TaPtNiCu [I-4m2] by GAM → average DOS within approximately ±0.2 eV of the Fermi level 0.696 states/eV per atom, average band velocity magnitude at E_F 1.754 10⁵ m/s
Ti3CN2 [Cmcm], (110) surface, 8.0 Å film by HSE06 → average DOS within approximately ±0.2 eV of the Fermi level 0.195 states/eV per atom
(100)-oriented Ti2Ta2Zn surface [Fmmm], slab thickness = 5.2 Å by r2SCAN+SOC → average DOS within approximately ±0.2 eV of the Fermi level 1.208 states/eV per atom
(001)-oriented W4Mo3 surface [C2/m], slab thickness = 5.2 Å by BEEF-vdW → average DOS within approximately ±0.2 eV of the Fermi level 1.194 states/eV per atom
(111)-oriented L12 MnPd3 surface [Pm-3m], slab thickness = 6.7 Å by HISS (remark: doubtful) → average DOS within approximately ±0.2 eV of the Fermi level 0.366 states/eV per atom, spin polarization around the Fermi energy -15.25 %
(111)-oriented Fe2Rh6B surface [Fm-3m], slab thickness = 4.5 Å by r²SCAN → average DOS within approximately ±0.2 eV of the Fermi level 0.946 states/eV per atom, spin polarization around the Fermi energy -28.45 %, largest single-site spin moment (m_max) 3.526 Bohr magnetons
(100)-oriented VW surface [P4/nmm], slab thickness = 9.2 Å by PBEsol → average DOS within approximately ±0.2 eV of the Fermi level 1.087 states/eV per atom
(100)-oriented LaPtGe3 surface [I4mm], slab thickness = 6.7 Å by WC → average DOS within approximately ±0.2 eV of the Fermi level 0.528 states/eV per atom
(10-10)-oriented Zr2VC surface [P63/mmc], slab thickness = 11.1 Å by PBEsol (remark: doubtful) → average DOS within approximately ±0.2 eV of the Fermi level 0.884 states/eV per atom, spin polarization around the Fermi energy 5.50 %
WP2 [Cmc21], (100) surface, 6.3 Å film by PBEsol → average DOS within approximately ±0.2 eV of the Fermi level 0.654 states/eV per atom
Ga2PSb [C2/m] by PBEsol → average DOS within approximately ±0.2 eV of the Fermi level 0.424 states/eV per atom, average band velocity magnitude at E_F 9.122 10⁵ m/s
Ti5Si [Cmmm], (100) surface, 9.8 Å film by HSE06 → average DOS within approximately ±0.2 eV of the Fermi level 0.832 states/eV per atom
ZrNb2Mo [P4/mmm], (110) surface, 4.6 Å film by HSE03 → average DOS within approximately ±0.2 eV of the Fermi level 1.173 states/eV per atom
Pd8Ga2Ge [Immm], (010) surface, 10.5 Å film by r²SCAN → average DOS within approximately ±0.2 eV of the Fermi level 0.392 states/eV per atom
Hf2ZnIn, slab model of the (110) surface, ≈8 Å thick, In → Ga substitution at the outermost In sites by HISS+SOC → average DOS within approximately ±0.2 eV of the Fermi level 0.718 states/eV per atom
Ti3VAl2N2 [P3m1] by r²SCAN → average DOS within approximately ±0.2 eV of the Fermi level 0.524 states/eV per atom
(100)-oriented Ti2Pt2Pd surface [P4/mbm], slab thickness = 7.3 Å by rMS-RPBEl → average DOS within approximately ±0.2 eV of the Fermi level 1.030 states/eV per atom
NbPt2Pd6 [C2/m] by r2SCAN-L → average DOS within approximately ±0.2 eV of the Fermi level 0.833 states/eV per atom
BaIn2Ga [Amm2] by r²SCAN (remark: doubtful) → average DOS within approximately ±0.2 eV of the Fermi level 0.385 states/eV per atom
(110)-oriented Ti2WRu surface [P4/mmm], slab thickness = 8.7 Å by r²SCAN → average DOS within approximately ±0.2 eV of the Fermi level 1.176 states/eV per atom
CaMn2NP, slab model of the (100) surface, ~7 Å thick, indexed on the ordered crystal's axes, outermost Mn replaced by Zn by HSE06 → average DOS within approximately ±0.2 eV of the Fermi level 0.262 states/eV per atom, spin polarization around the Fermi energy 12.10 %, largest single-site spin moment (m_max) 2.664 Bohr magnetons
TiMn2Sb [Fm-3m], (110) surface, 8.5 Å film by vdW-DF2 (remark: doubtful) → average DOS within approximately ±0.2 eV of the Fermi level 0.744 states/eV per atom, spin polarization around the Fermi energy -37.90 %, largest single-site spin moment (m_max) 2.219 Bohr magnetons
(10-10)-oriented Nb2Ru surface [P-3m1], slab thickness = 15.6 Å by MS1 → average DOS within approximately ±0.2 eV of the Fermi level 0.661 states/eV per atom
(001)-oriented Co4CuSe8 surface [F-43m], slab thickness = 14.6 Å by r2SCAN+rVV10 → average DOS within approximately ±0.2 eV of the Fermi level 0.499 states/eV per atom
AuSn4, slab model of the (010) surface, ≈12 Å thick, Sn → Sb substitution at the outermost Sn sites by PBEsol (remark: doubtful) → average DOS within approximately ±0.2 eV of the Fermi level 0.673 states/eV per atom
(11-20)-oriented Au2In2SnBi surface [R3m], slab thickness = 6.9 Å by HSEsol (remark: doubtful) → average DOS within approximately ±0.2 eV of the Fermi level 0.417 states/eV per atom
(10-10)-oriented CaLa2Te3 surface [P-3m1], slab thickness = 11.7 Å by r2SCAN+SOC → average DOS within approximately ±0.2 eV of the Fermi level 0.786 states/eV per atom
hexagonal ZrO [P-62m] by PBEsol → average DOS within approximately ±0.2 eV of the Fermi level 0.052 states/eV per atom
(001)-oriented Mg2Au2Ag3 surface [C2/m], slab thickness = 12.9 Å by OFR2 → average DOS within approximately ±0.2 eV of the Fermi level 0.363 states/eV per atom
(110)-oriented Ba4CuZn surface [P4/mmm], slab thickness = 11.3 Å by mBEEF → average DOS within approximately ±0.2 eV of the Fermi level 1.063 states/eV per atom
(110)-oriented V3AsN surface [Cmcm], slab thickness = 5.9 Å by r²SCAN → average DOS within approximately ±0.2 eV of the Fermi level 0.754 states/eV per atom
(100)-oriented CoPt4Cu5 surface [P-1], slab thickness = 8.5 Å by HSE06 → average DOS within approximately ±0.2 eV of the Fermi level 0.294 states/eV per atom, spin polarization around the Fermi energy -2.60 %, largest single-site spin moment (m_max) 2.526 Bohr magnetons